First-principles data

zinc blende AlN with Ga on 4.17% of the cation sites and La on 4.17% of the cation sites, stress-free, one quasi-random Al44Ga2La2N48 cell; DFT (LDA) (remark: not checked against measurements); energy relative to the wurtzite phase 41.5 meV per formula unit
zinc blende BeO doped with 25% Zn on the cation sites, stress-free, one quasi-random Be36Zn12O48 cell; r²SCAN+rVV10; effective coordination number of Be 3.9; mean bond length of Be 1.665 Å; effective coordination number of Zn 4.0; mean bond length of Zn 1.918 Å; effective coordination number of O 3.5; mean bond length of O 1.688 Å
amorphous InZnO_x (In/Zn = 2/1), O atom (bonded to 3 In; 2.71 Å from the defect) at interstitial H (charge -1; as H on metal; nearest metals In at 1.9 Å, In at 2.0 Å, Zn at 2.9 Å, In at 3.1 Å and In at 3.1 Å); HSE06 on r²SCAN geometries (remark: such values missed their lab check; a learned potential made the glass; usually not the lowest form at this charge); quadrupole coupling C_Q of ¹⁷O 3.88 MHz
ZnS (wurtzite), Mg content 4.17% of cation sites, stress-free, one quasi-random Zn46Mg2S48 cell; DFT (PBEsol) (remark: not checked against measurements); electromechanical coupling kt² 0.3 %